DFT results

crystal; symmetry; system; theory; result; experimental value
monoclinic double perovskite CrO₆SbSr₂; C2/m; -; DFT (r2SCAN); volume 12.2 Å3/atom; -
ClFO₃Si₂; Pmn2₁; -; hybrid DFT (HSE06); theoretical VBM–CBM gap 7.47 eV; -
CuNi₂O₄; Fd3̄m; double counting: fixed, kelvin: 600; PBEsol+DMFT at 600 K with a fixed double counting; magnetic-ion share of the DMFT DOS at the gap edge where that share is smaller (0 if gapless or if a wide band sets the gap) 0.0 %; -
NaCuO2; Cmcm; -; DFT (r2SCAN); total magnetic moment per atom 0.00 μB per atom; -
Li2TeCl6; P-31m; -; DFT (r2SCAN); "volumetric mass density 2.90 g/cm^3; formation energy with respect to competing phases 59 meV/atom; energy of cohesion 2.74 eV per atom"; -
CsO₄TlW; Pnma; -; DFT (r2SCAN); r2SCAN-calculated ε_inf 3.24; -
Li2BaSrN2; P-4m2; -; DFT (r2SCAN); ΔEf -0.55 eV per atom; -
Be₂Cd₃Li₅P₅; C2; -; hybrid DFT (HSE06); theoretical VBM–CBM gap 1.88 eV; -
FeRuSb2O8; Imm2; -; r²SCAN+U; ΔEf -1.56 eV per atom; -
LiS₂W; P1̄; -; DFT (r2SCAN); volume 15.6 Å3/atom; -
Cl₃LiNi; Fddd; -; r²SCAN+U; ΔEf -1.41 eV per atom; -
BeCaSi; P6₃/mmc; -; DFT-PBE; ΔEf -0.34 eV per atom; -
MgO₆Sr₂U; I4/m; -; hybrid DFT (HSE06); theoretical VBM–CBM gap 4.04 eV; -
CsIrO₄; Pbcm; -; hybrid DFT (HSE06); theoretical VBM–CBM gap 0.00 eV; -
HgSnSr; P6₃mc; -; DFT (r2SCAN); volume 29.3 Å3/atom; -
Hf2IrGe; Cm; -; DFT (r2SCAN); total magnetic moment per atom 0.00 μB per atom; -
B₂IrOs; Imm2; -; DFT (r2SCAN); incompressibility 350 GPa; -
Co₂CsO₄; I4̄; -; DFT (r2SCAN); "volumetric mass density 3.90 g/cm^3; formation energy with respect to competing phases 141 meV/atom; energy of cohesion 4.36 eV per atom"; -
WSCl4; I4; -; DFT-PBE; ΔEf -0.85 eV per atom; -
Br₄CsKLi₂; I4̄; -; DFT (r2SCAN); volume 32.9 Å3/atom; -
Ba2MgSb2; Ibam; -; DFT-PBE; "volumetric mass density 4.71 g/cm^3; formation energy with respect to competing phases -37 meV/atom; energy of cohesion 3.10 eV per atom"; -
MnPtZn; P6₃/mmc; -; DFT (r2SCAN); "volumetric mass density 11.83 g/cm^3; formation energy with respect to competing phases 51 meV/atom; energy of cohesion 3.99 eV per atom; density of states at the Fermi energy 0.42 per eV per atom"; -
AsEuRh; I4₁md; -; DFT (r2SCAN); total magnetic moment per atom 0.00 μB per atom; -
LiFeS2; R3; -; DFT (r2SCAN); ΔEf -0.85 eV per atom; -
GaN₃ZnZr; R3m; -; DFT (r2SCAN); ΔEf -0.95 eV per atom; -
AlCsHg₂S₄; C222₁; -; mBJ; theoretical Eg^dir − Eg (mBJ) 0.26 eV; -
ditantalum pentoxide (Ta₂O₅); Pmmn; -; DFT (r2SCAN); "modulus of rigidity (G) 61 GPa; Young modulus 168 GPa"; "Ta2O5 (amorphous): Young's modulus = 140 GPa (film); Ta2O5 (phase not stated): shear modulus = 58 GPa (effective C44 of textured sputtered film, surface acoustic waves)"
AlN₃Sr₃; P6₃/m; -; hybrid DFT (HSE06); "theoretical min. direct gap 1.45 eV; volumetric mass density 4.12 g/cm^3; formation energy with respect to competing phases 63 meV/atom"; -
AcNiSn; Pnma; NSP calculation; DFT (r2SCAN); "modulus of rigidity (G) 29.4 GPa; Young modulus 76.3 GPa"; -
BrCs₂H; Pmma; -; hybrid DFT (HSE06); theoretical min. direct gap 4.22 eV; -
CuNaS; P4/nmm; -; r²SCAN+rVV10; volume 16.3 Å3/atom; -
BaMoO₃; P4/mmm; -; r²SCAN+U; volume 13.6 Å3/atom; -